* ScTe4 (P4/mcc): linear response in PBEsol electron-phonon coupling constant λ 0.43